Simulation summary

DFT-r2SCAN gives a zinc-site vacancy in ZnGaInO$_4$ (P2/m, #10) (Ga and Zn ordered in rows, charge -2, atom: Ga with 5 O at 1.87 to 2.02 Å, 3.1 Å from the defect) a ground-state partial charge on gallium from Bader analysis of 1.93 e and a Δq$_{Bader}$(Ga) relative to the pristine bulk of 0.00 e.

optB88-vdW//rev-vdW-DF2 predicts that an adlayer of Me-amd on Si-terminated CoSi2(111) (1.12 nm² cell, Me-amd: N,N'-dimethylacetamidinate) (remark: not checked against measurements) has an integral formation energy per adsorbate at 0.9 nm⁻² coverage, vs. CH$_4$(g), NH$_3$(g) and H$_2$(g) of 2.93 eV, an integral formation energy per adsorbate at 1.8 nm⁻² coverage, vs. CH$_4$(g), NH$_3$(g) and H$_2$(g) of 3.04 eV, an integral formation energy per adsorbate at 2.7 nm⁻² coverage, vs. CH$_4$(g), NH$_3$(g) and H$_2$(g) of 3.17 eV and an integral formation energy per adsorbate at 3.6 nm⁻² coverage, vs. CH$_4$(g), NH$_3$(g) and H$_2$(g) of 3.46 eV.

DFT-HSE06 predicts that interstitial H near the interface of amorphous SiO2 on amorphous InGaZnO4 (1.9 Å into the amorphous InGaZnO4 from interface 2, bonded to 1 O at charge +1, bonded to 1 Zn at charge -1, Fermi level at the VBM of amorphous InGaZnO4, against H2 molecules) (remark: one site in one model; not checked against measurements) has an E$_{form}$(q = +1) of -3.08 eV and an E$_{form}$(q = -1) of 3.64 eV.

rev-vdW-DF2//r²SCAN+rVV10 predicts that the etch step (*Si)2(*SiCl)Si• + CF4(g) → (*Si)2(*SiCl)SiF + CF3(g) (the dangling bond taking F from CF4) on Si(100)-(2×1), with one Cl on each dimer atom (1.18 nm² cell) (remark: not checked against measurements) has an adsorption energy E$_{ads}$ before reaction (negative = exothermic) of -0.15 eV, an energy of reaction for infinitely separated reactants and products of -0.18 eV, a reaction energy from separated reactants to adsorbed products of -0.33 eV and a desorption energy E$_{des}$ of the volatile product of 0.15 eV.

r²SCAN+rVV10//rev-vdW-DF2 predicts that conversion of surface-bound cyclo[C(CH$_2$CH$_3$)CHCH(O)CHCH] to cyclo[C(CHCH$_3$)CHCH(O)CHCH] by O adatoms, with OH* as co-product, on Ru(10-11) (remark: not checked against measurements) has an energy change of the surface reaction, each species adsorbed on its own of -0.14 eV.

transition-state theory on optB88-vdW//r²SCAN+rVV10 gives MoO2Br2 adsorbed on H/O/TiN(111) with a full O layer on the next-layer N sites and an H:O ratio of 1:3, H sitting on O (0.93 nm² of surface per supercell) (remark: not checked against measurements; crowded by its periodic images; the adsorbed molecule is an ion) an E$_a$(molecular desorption, 250 °C) in the Arrhenius rate law of 1.14 eV, a log10 of the molecular desorption rate constant in s⁻¹ at 150 °C of 4.0, a log10 of the molecular desorption rate constant in s⁻¹ at 250 °C of 6.6, a log10 of the molecular desorption rate constant in s⁻¹ at 350 °C of 8.3 and a log10 of the molecular desorption rate constant in s⁻¹ at 450 °C of 9.6.

ωB97X-D3(BJ) gives the gas-phase reaction Hf(N(CH3)2)3Cp + SiH3OH → Hf(N(CH3)2)2(OSiH3)Cp + HN(CH3)2 (second reactant: a molecular model of a lone silanol, in its smallest model; surface modeled: silica) a ΔS of reaction at 1 bar and 298 K of 4.7 J/(mol K) and a ZPE contribution to the enthalpy of reaction of 6.1 kJ/mol.

HSE06-D3//r²SCAN+rVV10 predicts that AlCl₃ adsorbed on amorphous Si₃N₄ with 4.3 F and 4.3 NH per nm² (non-dissociative adsorption, θ = 0.86 nm⁻²) (remark: not checked against measurements; one small patch, and a learned potential made the glass; counts from the monomer, though the vapour can be largely dimers; the surface is metastable, as it has a lower form) has an E$_{ads}$ (negative for stable adsorption) of -1.89 eV.

DFT-r2SCAN gives an O atom (bonded to 2 In and 1 Zn; 2.95 Å from the defect) at an O vacancy holding one H (charge +1; as H on metal; the missing O was bonded to 3 In and 1 Zn; nearest metals Zn at 2.1 Å, In at 2.1 Å, In at 2.6 Å, In at 3.1 Å and In at 3.2 Å) in In-Zn-O in the amorphous phase (In:Zn at. ratio 1:2) (remark: such values missed their lab check; a learned potential made the glass) an electric quadrupole coupling constant C_Q of the O-17 nucleus of -3.34 MHz and a quadrupolar asymmetry of 0.54.

r²SCAN on HSE06 geometries predicts that a lattice vacancy paired with hydrogen in an interstitial position in diamond (C) (charge -2, spin 1/2, about Cs symmetry, nucleus: C with 4 C at 1.48 to 1.55 Å, 1.48 Å from the atom with the most spin, mean of 2 alike, the higher in isotropic coupling's size of 2 such) has a spin-up minus spin-down electron count in the atom's Voronoi cell of -0.007 electrons.

DFT-r2SCAN gives an ordered alloy with B substituting for 1 of 16 Ge atoms in Ge (Fd-3m, #227) (cell formula Ge$_{15}$B, SG F-43m, charge 0, tensile axis [111], other σ$_{ij}$ = 0) a deformation energy ΔE at 14.4% strain in tension of 164.3 meV atom⁻¹, a deformation energy ΔE at 15% strain in tension of 175.7 meV atom⁻¹, a deformation energy ΔE at 15.6% strain in tension of 187.3 meV atom⁻¹, a deformation energy ΔE at 16.2% strain in tension of 199.2 meV atom⁻¹ and a deformation energy ΔE at 17.5% strain in tension of 222.4 meV atom⁻¹.

HSE06 on r²SCAN geometries predicts that an In atom (neighbours O at 2.10, 2.12, 2.14, 2.17 and 2.23 Å; nearest metal Ga at 3.15 Å; 2.13 Å from the defect) at an O vacancy (charge +1; the missing O was bonded to 1 In and 2 Ga; nearest metals Ga at 1.7 Å, In at 2.1 Å, Ga at 2.3 Å, Ga at 3.2 Å and Ga at 3.7 Å) in amorphous In-Ga-Zn oxide (In:Ga:Zn = 2:3:1) (remark: a learned potential made the glass; this form is never the stable one in HSE06) has a s-orbital spin population in the atom's PAW sphere of 0.014 electrons, an α minus β p-electron population in the atom's PAW sphere of 0.016 electrons and a l = 2 spin population in the atom's PAW augmentation sphere of 0.009 electrons.